formula  space group  case  theory  remark  result
CaBiO2I  Cmcm  (110) surface, 15.7 Å film  DFT (LDA)  -  electron affinity 2.73 eV
Pd5BiSe  P4/mmm  neutral Bi vacancy, 28-atom cell, from the pure elements  DFT-PBEsol  -  formation energy 2.33 eV
Ti2AgAl3  P3m1  neutral Al-on-Ag antisite, 24-atom cell, from the pure elements  BEEF-vdW  -  formation energy 0.18 eV
Ga5 Ti5 Zn2  C2/m  -  r2SCAN+SOC  -  density of states N(E) averaged over approximately EF ± 0.4 eV 0.543 states/eV per atom
Al4 Ca2 Cu1 Pt3  P-4m2  neutral Ca-on-Pt antisite defect (Ca_{Pt}) (4-fold site), pure-element reservoirs, 30-atom supercell  DFT (LDA)  doubtful: it includes the strain energy of another functional's geometry  formation energy 3.02 eV
VFePt2  Pmmn  -  DFT-r2SCAN  doubtful  calculated electronic band gap 0.00 eV
(0001) Cu3 Ti1 surface  P63/mmc  slab thickness = 8.3 Å  optB86b-vdW  doubtful: it includes the strain energy of another functional's geometry  E_surf 1.96 J m-2
Bi5 Sb1 Se3 Te6  -  ultrathin sheet  DFT-r2SCAN  doubtful  E_vac − E_VBM 5.67 eV
(110) Cs3 Se2 Te2 surface  P-1  slab thickness = 8.8 Å  DFT-PBEsol  -  calculated direct band gap 1.016 eV
Se6 Sn1 Sr5  C2/m  -  DFT (LDA)  doubtful  directional harmonic mean hole mass ⟨1/mh*⟩⁻¹ 2.110 m_e
(11-20) Ba1 O6 Ru2 surface  P-31m  slab thickness = 10.6 Å  v2-sregTM  -  calculated electronic band gap 0.00 eV
P1 Pd1 Ti1  -  (001)-oriented slab, thickness t ≈ 11 Å (ordered-cell indices), V substitution at the outermost Ti sites  DFT-PBEsol  -  net spin moment 0.23 μB/atom